DFT results

formula; space group; case; theory; electron effective mass m* [m_0]
BaTiV2O8; #119; -; LDA+U; 1.22
Cd2Al3GaS8; #5; -; revTPSS; 0.26
K2Ag2SeTe; #99; -; LDA; 0.10
BaSrTi2O6; Fm-3m; -4.5% uniaxial strain along [111]; BLYP; 0.55